Calculated properties

When a neutral H vacancy (site 2 of 2) in LiH3O2 (space group C2/m) (48-atom cell) is calculated with RS-DDH (remark: doubtful), the theoretical widest gap near the Fermi level is 5.703 eV.

We ran r²SCAN0 on Se_S (4-fold site) in trigonal silver aluminum sulfide (AgAlS2) (space group P3m1) (25% Se substitution) and found that its theoretical widest gap near the Fermi level is 3.221 eV and its theoretical gap between filled and empty levels is 3.221 eV. In the lab, undoped AgAlS2 (chalcopyrite, I-42d) shows a band gap of 3.13 eV.